* Ga6TeSe2S3, two-dimensional crystal: MACE-MPA-0 (machine-learned potential) (remark: doubtful: the cell and its end members may not have kept one structure) mixing energy relative to isostructural Ga2TeS and Ga2SeS sheets -4.607 meV atom⁻¹